Simulation summary

* NbNiRhZn (space group I-4m2): DFT (r2SCAN) EFG Vzz (Nb) 1.13 ×10²¹ V/m², ηQ(Nb) 0.00, magnitude of the Nb quadrupole coupling constant 8.72 MHz, highest-frequency Nb NQR line 1.45 MHz, EFG Vzz (Ni) -3.99 ×10²¹ V/m², ηQ(Ni) 0.00
* tetragonal NpGaLiCl6 (space group P4_2nm, tetragonal): r2SCAN+U volume 28.1 Å³/atom